DFT results

When a shorted capacitor of wurtzite Al0.67Sc0.33N (0001) between Ti-ended TiN(111) electrodes (8 cation planes thick, ordered alloy with zigzag chains of the rarer cation, rock-salt TiN strained to fit the film, abrupt single-domain model, with 1/3 N removed and 1/3 O added for each outermost cation at its top interface, polarized away from the top interface, at the interface that the polarization points away from) is calculated with r²SCAN+rVV10 (remark: not checked against measurements; the electrode is strained by up to 5.6%), the number of contacts from film N to electrode Ti, normalized by interface area is 21.7 per nm², the d_min(N_film–Ti_electrode) is 2.30 angstrom, the mean separation of film N and electrode Ti atoms in contact across the interface is 2.36 angstrom, the number of contacts from film O to electrode Ti, normalized by interface area is 3.6 per nm², the d_min(O_film–Ti_electrode) is 2.40 angstrom and the mean separation of film O and electrode Ti atoms in contact across the interface is 2.40 angstrom.